Simulation summary

| formula | system | theory | remark | result |
|---|---|---|---|---|
| complex of F with a Ge dangling bond (three Ge neighbors) in the vicinity of the Ge(001)/GeO<sub>2</sub> interface | 1.4 Å from interface 2 on the Ge side | r²SCAN | one site in one model; the site was built around H, so may be tight; a lower structure may be missing; not checked against measurements | binding energy (positive if bound) relative to a free F atom (charge 0 before and after) 4.29 eV; binding energy (positive if bound) relative to a free F atom (Fermi level at the VBM of Ge) 4.22 eV; binding energy (positive if bound) relative to a free F atom (Fermi level at mid-gap of Ge) 4.09 eV; binding energy (positive if bound) relative to a free F atom (Fermi level at the CBM of Ge) 3.96 eV |
| N vacancy with added F near the Al<sub>2</sub>O<sub>3</sub>/GaN(0001) interface | 1.5 Å deep in GaN, interface 1, Ga-face (0001) GaN/Al<sub>2</sub>O<sub>3</sub> | r²SCAN | one site in one model; the defect moves or rebonds away from this site; includes a wider rearrangement of the stack; a lower state of another sort isn't counted; not checked against measurements | binding energy (positive if bound) relative to a free F atom (Fermi level at the VBM of GaN) 3.43 eV |